{"formula": "O6PbSrZr2", "sg": "No. 38", "xc": "HSEsol", "computed electronic band gap [eV]": 4.44}
{"formula": "O5SbTa", "sg": "No. 38", "xc": "PBEsol", "hole effective mass (harmonic mean over directions) [m_0]": 1.944, "highest Γ-point phonon frequency of the simulation cell [1/cm]": 985.8}